PBEsol gives Ga$_{2}$AlBN$_{4}$ [Cm] a hole mass (harmonic mean over directions) of 0.609 m_e.
PBEsol gives Sc4InAl3N8 [C2/m] a hole mass (harmonic mean over directions) of 0.449 m_e.
PBEsol predicts that Al$_{4}$GeO$_{8}$ [C2/m] has a hole mass (harmonic mean over directions) of 4.956 m_e.
PBE gives Sc$_{2}$InAl$_{3}$N$_{6}$ [Amm2] a hole mass (harmonic mean over directions) of 0.578 m_e.
r²SCAN gives Sc5In2N7 [C2/m] (-0.75% biaxial strain in the (001) plane) (remark: doubtful) a hole mass (harmonic mean over directions) of 0.638 m_e.
PW91 predicts that Ga2Al3Sb5 [I-4m2] (at 6 GPa) has a hole mass (harmonic mean over directions) of 0.170 m_e.
AM05 gives GeSi$_{5}$N$_{8}$ [R-3m] (remark: doubtful) a hole mass (harmonic mean over directions) of 0.996 m_e.
LDA predicts that cubic perovskite CaHfO3 [Pm-3m] (at 9 GPa) (remark: doubtful) has a hole mass (harmonic mean over directions) of 1.170 m_e.
r²SCAN predicts that CdZn$_{3}$O$_{4}$ [Amm2] has a hole mass (harmonic mean over directions) of 0.412 m_e.
rVV10 predicts that Ba3SnTi2O9 [Cmm2] (remark: doubtful) has a hole mass (harmonic mean over directions) of 1.205 m_e.
r²SCAN predicts that Cd$_{3}$ZnS$_{4}$ [Cm] (ε_[100] = -1.2%, uniaxial) has a hole mass (harmonic mean over directions) of 0.452 m_e, an energy relative to the unstrained cell of 0.718 meV/atom and a uniaxial stress, positive in tension of -0.712 GPa.
PBE+D3 gives InGaO3 [R3c] a hole mass (harmonic mean over directions) of 1.527 m_e.
PBE+D3(BJ) predicts that Ag$_{2}$CO$_{3}$ (silver(I) carbonate) [P6$_{3}$/mmc] (remark: doubtful) has a hole mass (harmonic mean over directions) of 1.527 m_e.
r²SCAN gives wurtzite-stannite MgCu$_{2}$SiSe$_{4}$ (ε_[100] = -1.5%, uniaxial) a hole mass (harmonic mean over directions) of 0.538 m_e, an energy relative to the unstrained cell of 1.146 meV/atom and a uniaxial stress, positive in tension of -1.083 GPa.
Measurements on unstrained SiC (4H, P63mc) find a hole mass of 1 m_e (300 K). optB88-vdW predicts that 8H-SiC [P63mc] (+1.5% uniaxial strain along [11-20], other dimensions held) has a hole mass (harmonic mean over directions) of 0.578 m_e.
PBE gives chromatite (calcium chromate) (-0.75% biaxial strain parallel to (001)) a hole mass (harmonic mean over directions) of 4.774 m_e, an energy relative to the unstrained cell of 0.816 meV/atom and a mean in-plane stress, positive in tension of -0.949 GPa.
PBE gives LiBi2NbO6 [Pm] (+1% biaxial strain in the (010) plane) a hole mass (harmonic mean over directions) of 2.454 m_e.
r²SCAN+D3(BJ) predicts that Cd$_{6}$S$_{3}$SeTe$_{2}$ [P3m1] (remark: doubtful: the gap is so narrow that the bands may be inverted) has a hole mass (harmonic mean over directions) of 0.265 m_e.
LDA predicts that Ge$_{3}$Si$_{3}$N$_{8}$ [P-6] (+3.6% biaxial strain parallel to (0001)) (remark: doubtful) has a hole mass (harmonic mean over directions) of 1.835 m_e.
PBEsol gives TiGe$_{3}$O$_{6}$ [P4/mmm] (remark: doubtful) a hole mass (harmonic mean over directions) of 1.520 m_e.
PBEsol predicts that GeHfO$_{4}$ [F-43m] (remark: doubtful) has a hole mass (harmonic mean over directions) of 2.587 m_e.
PBEsol predicts that Sn5ZnSSe5 [Pm] has a hole mass (harmonic mean over directions) of 0.626 m_e.
PBEsol gives YSc2InN4 [I-4m2] a hole mass (harmonic mean over directions) of 0.399 m_e, a shear modulus (Hill average) of 125.8 GPa, a Young's modulus (Hill average) of 308.6 GPa, an elastic constant C11 of 337.7 GPa and an elastic constant C12 of 109.8 GPa.
r²SCAN predicts that inverse spinel magnesium gallate [Imma] (ε_[010] = -1.6%, uniaxial) (remark: doubtful) has a hole mass (harmonic mean over directions) of 0.979 m_e.
r²SCAN gives GeSi$_{7}$ [P-4m2] a hole mass (harmonic mean over directions) of 0.207 m_e.
PBEsol gives Sr$_{2}$AlSbO$_{6}$ [Fm-3m] (remark: doubtful) a hole mass (harmonic mean over directions) of 0.946 m_e.
PW91 predicts that AlVO$_{4}$ (aluminium vanadate) [I-4m2] (+1% biaxial strain parallel to (100)) has a hole mass (harmonic mean over directions) of 1.991 m_e, an energy relative to the unstrained cell of 2.070 meV/atom and a mean in-plane stress, positive in tension of 3.126 GPa.
PBE gives Li$_{2}$CdSnS$_{4}$ [Pmn2$_{1}$] (+1.5% biaxial strain parallel to (010)) a hole mass (harmonic mean over directions) of 0.698 m_e, an energy relative to the unstrained cell of 2.052 meV/atom and a mean in-plane stress, positive in tension of 1.016 GPa.
When ZrO2 (Fm-3m) is measured, the Young's modulus is 200 GPa (cubic, ceramic, 293 K), the C11 is 410 GPa (cubic, single crystal) and the C12 is 110 GPa (cubic, single crystal, Y2O3-stabilised, 4-20 wt% Y2O3). When ZrO2 (monoclinic, P21/c) is measured, the shear modulus is 97 GPa (polycrystal, extrapolated to zero porosity). r²SCAN predicts that fluorite zirconium dioxide has a hole mass (harmonic mean over directions) of 0.706 m_e, a shear modulus (Hill average) of 114.1 GPa, a Young's modulus (Hill average) of 298.2 GPa, an elastic constant C11 of 556.1 GPa and an elastic constant C12 of 107.6 GPa.
PBE+rVV10L predicts that Al$_{3}$Si$_{6}$N$_{11}$ [P4bm] has a hole mass (harmonic mean over directions) of 1.262 m_e.
PBE predicts that Sr$_{2}$ZrTiO$_{6}$ [P4/mmm] (remark: doubtful) has a hole mass (harmonic mean over directions) of 1.331 m_e.
r²SCAN+rVV10 gives GaBNP [P-6m2] (+0.5% biaxial strain parallel to (0001)) a hole mass (harmonic mean over directions) of 0.266 m_e.